Li2BaGeSe4 in I-42m
functional: r²SCAN+rVV10
ΔHf: -1.34 eV per atom

Hg2Sn (0001) in P-3m1
functional: r²SCAN+rVV10
surface energy per unit area: 0.30 J/m^2

α-Zn3(PO4)2 in C2/c
functional: DFT-PBEsol
shear modulus: 23 GPa
Young's modulus E: 58 GPa

RuZn5 in P-62m
functional: DFT-PBEsol
volume per atom: 13.5 Å³/atom